Calculated properties

Compound, Space group, Case, Method, Remark, Energy of formation [eV/atom]
Hf₂NbVN₄, P1̄, P-1 order with 60% unlike pairs, PBEsol+SOC, doubtful: it includes the strain energy of another functional's geometry, -1.52
Hf₂CoIn, P4/mmm, -, DFT-PBEsol, -, -0.27
Zn₃Sn₃Se₅Te, C2/m, -, PET-MAD-S 1.6 (machine-learned potential), -, -0.36
YHf₃N₄, P6₃/mmc, -, DFT-r2SCAN, -, -1.91
TlAgMnSnBr6, R3, -, MS2, doubtful: it includes the strain energy of another functional's geometry, -0.72
In₂PSb, P4̄m2, -, vdW-DF3-opt2, -, 0.12
IrNTe, P2₁/c, -, DFT-PBEsol, doubtful: two programs disagree under PBEsol, 0.26
Ni₃Te₄, R3̄m, -, r2SCAN+rVV10, -, -0.19